Computed values

According to r²SCAN+rVV10, Ag2Al2SSe3 (#5) (+1.2% uniaxial strain along [100]) has a ΔE vs. the undeformed cell of 0.452 meV per atom and a uniaxial stress (+ tensile, − compressive) of 0.522 GPa.